[transition-state theory on rev-vdW-DF2//r²SCAN+rVV10] non-crystalline SiO2 with 4.1 surface OH groups per square nanometer, reaction O-[C5H13O2Si]* + MoCl5 → O-MoCl4* + [C5H13O2Si]Cl at a full inhibitor layer of trimethoxy(propyl)silane (bound by Si(nPr)(OMe)3 + H* → SiC5H13O2* + CH4O; 2.8 per nm²), 1.45 nm² periodic slab, gas held at 10 Pa (remark: not checked against measurements; an unconfirmed saddle; one patch of a glass that a learned potential made; the separated products may be too high; the slab has a lower form; with estimated vibrations): log10 of the net rate per site in s⁻¹ at 250 °C, ignoring competing reactions = -19.6, log10 of the net rate per site in s⁻¹ at 400 °C, ignoring competing reactions = -15.4, log10 of the net rate per site in s⁻¹ at 550 °C, ignoring competing reactions = -12.7
[LAK on r²SCAN geometries] a-In–Ga–Zn–O with cation ratio In:Ga:Zn = 3:1:2, H atom (neighbours In at 1.79 Å (which has 4 O), In at 2.06 Å (5 O); nearest O at 2.52 and 2.55 Å) at interstitial H (charge -1; as H on metal; nearest metals In at 1.8 Å, In at 2.1 Å, Zn at 2.6 Å, Ga at 3.1 Å and In at 3.2 Å) (remark: such values missed their lab check, which had only other elements; a learned potential made the glass; usually not the lowest form at this charge): electric quadrupole coupling constant C_Q of the ²H nucleus = 0.058 MHz, EFG tensor asymmetry = 0.29
[RPBE//r²SCAN+rVV10] F-terminated α-Al2O3(0001) (10.2 F/nm²), reaction Al* + 3 F* + 2 SiI4(g) → Al vacancy + AlFI2(g) + 2 SiFI3(g) at a top Al atom (originally bonded to 3 F and 3 O), on a reconstructed surface, cell area 1.37 nm² (remark: r2SCAN+rVV10 missed its lab check on which materials etch; the starting site has a lower form; the surface has many rebuilt forms, and lower ones may exist): total reaction energy per atom removed = 2.43 eV
[PBEsol] (10-12)[1-210] symmetric tilt grain boundary in hcp Ru, stretched perpendicular to the GB plane at 0 K, in-plane lattice parameters fixed, bicrystal of 32 sites, 2.7 Å minimum width, GBs 13 Å apart, energy cutoff of 450 eV, strain measured from the undoped bicrystal length, tension taken as positive: normal stress σ at a strain of 15.75% = 40.6 GPa
[r²SCAN+rVV10] 5-atom Ag nanocluster on a single-layer 1T-HfS2 nanosheet, minimum-energy piled-up or vertical arrangement: shortest Ag-Ag distance in the cluster = 2.65 Å, shortest distance to a surface S atom = 2.45 Å, q_B(cluster) = 0.68 e, net spin magnetisation of the cluster by Hirshfeld partitioning = 0.0 μB, binding energy of the cluster to the surface, relative to the free cluster in the same frozen geometry (positive if bound) = 2.86 eV
[ωB97X-D3(BJ)] gaseous HI⁻, doublet, in loosely held pieces, anion of: hydrogen iodide: distance between I and H = 2.380 Å
[RPBE on rescaled rev-vdW-DF2 geometries] F in place of one Al atom 2.3 Å below the Al-terminated θ-CuAl2(001) surface, F relaxes off the site (remark: the same calculation in rev-vdW-DF2 missed its lab check on pure metals): substitution energy of F for Al (F referenced to gas-phase HF minus ½ H2, Al to solid Al) = 0.57 eV, impurity segregation energy, E(this site) − E(same site type 4.7 Å deep) = -0.01 eV
[rev-vdW-DF2] cyclo[CH2CH2CH2CHCH] adsorbed on Ni(111): ΔZPVE on adsorption = -0.04 eV, net adsorbate charge (Bader partitioning of the electron density) = -0.16 e, adsorption-induced work function shift Δφ for a surface area of 0.85 nm² per adsorbate = -1.07 eV, maximum harmonic vibrational wavenumber of the adsorbate = 2998 1/cm
[r²SCAN + Landauer transport] Al-site S in the Σ5 (310)/[001] symmetric tilt GB of NiAl with the CsCl structure, segregant areal density 1.29 nm^-2 (remark: this method missed its lab check on pure metals' clean boundaries; may not be converged): increase in resistance-area product over the clean boundary = 0.248 fΩ m², specific resistance = 0.823 fΩ m², 1 − T̄ (T̄ = mean electron transmission probability) = 45.2 %, G/A (Landauer) = 0.5488 ×10¹⁵ S/m²
[PBEsol on HSE06 geometries] diamond cubic elemental silicon in Fd-3m, nearest-neighbor O_i–v_Si pair, q = +1, S = 1/2, approximately C_2v symmetry (remark: another electronic state than HSE06's): total spin population on the O atoms = 0.02 electrons, total spin population on the Si atoms = 0.98 electrons
[transition-state theory on rev-vdW-DF2//r²SCAN+rVV10] clean Cu(111), reaction Ru(EtCp)2 → Ru(EtCp)* + EtCp* (Ru(EtCp)2 = bis(ethylcyclopentadienyl)ruthenium) at a full inhibitor layer of 1-hexyne (bound by BuCCH → C6H9* + ½ H2; 6.1 per nm²), 1.48 nm² periodic slab, gas held at 10 Pa (remark: not checked against measurements; a structure isn't fully relaxed; a surface atom is drawn up, over an unknown barrier; from a constrained structure, not a true saddle; its electronic state is in doubt; with estimated vibrations): log10 of the surface reaction rate constant relative to the adsorbed state, k in s⁻¹, T = 250 °C = -41.2
[ωB97M-V//ωB97X-D3(BJ)] gaseous SbCl2(PH3), name: dichloro(phosphine)antimony (remark: not checked against measurements): adiabatic electron affinity = 1.90 eV
[RPA+rSE@PBEsol//r²SCAN+rVV10] EtSH adsorbed on a free monolayer of MoS2, non-dissociative adsorption, θ = 0.72 nm⁻² (remark: not checked against measurements): adsorption energy E_ads (negative = exothermic) = -0.35 eV
[scalar-relativistic r²SCAN] two-atom system of uncharged P and Lu in free space, minimum-energy electronic state among those found: energy of the next electron configuration found above the lowest at 0.4 Å separation = 0.22 eV, energy of the next electron configuration found above the lowest at 0.45 Å separation = 0.76 eV, energy of the next electron configuration found above the lowest at 0.5 Å separation = 0.72 eV, energy of the next electron configuration found above the lowest at 0.6 Å separation = 1 eV, energy of the next electron configuration found above the lowest at 0.7 Å separation = 0.06 eV, energy of the next electron configuration found above the lowest at 0.8 Å separation = 0.64 eV
[ωB97M-V//r²SCAN+rVV10] bare wz-ZnO(10-10), reaction Zn* + TiF4(g) → [1 Ti in Zn's place, with 2 F adsorbed]* + ZnF2(g) at a top Zn atom (originally bonded to 3 O), surface unit cell of 1.34 nm² (remark: not checked against measurements): calculated reaction energy of the conversion reaction = -0.13 eV
[r²SCAN+rVV10] Sc-doped wurtzite AlN with Sc on 12.5% of cation sites, unstressed, one Al42Sc6N48 SQS, +P to −P along the lowest unconstrained path located, 48 f.u. switched (remark: not checked against measurements): ΔE_sw (switching barrier) = 79.8 meV per formula unit